Simulation summary

Calculations on Ti2VMoN2 in Imm2 (-3% uniaxial strain along [001], other dimensions held) with DFT (PBEsol) yield an electronic DOS in a window of about ±0.2 eV centered on the Fermi energy of 0.738 states/eV per atom, a strain energy E<sub>s</sub> of 8.935 meV atom⁻¹ and a uniaxial stress (tension positive) of -8.326 GPa.

Calculations on Mg2Cd3Te5 in R-3m with HSE06 hybrid DFT yield an electronic DOS in a window of about ±0.2 eV centered on the Fermi energy of 0.186 states/eV per atom.